Calculations on NdNi₂P₂ (I4/mmm, tetragonal) with HSEsol yield a density of states within about 0.2 eV of the Fermi energy of 0.226 states/eV per atom, a spin polarization near the Fermi level of -3.79 % and a largest atomic spin magnetic moment of 3.005 μ_B.
With GGA-PBEsol, we obtain for InGaNAs (R3m, rhombohedral) a single-crystal elastic constant C44 of 24.48 GPa, a Poisson's ratio (Hill) of 0.347, a Vickers hardness HV from an empirical formula of 4.347 GPa, an isotropic aggregate VP of 4.530 km s⁻¹, a transverse sound velocity vt of the polycrystalline aggregate of 2.190 km s⁻¹ and an elastic Debye temperature θD of 275.0 K.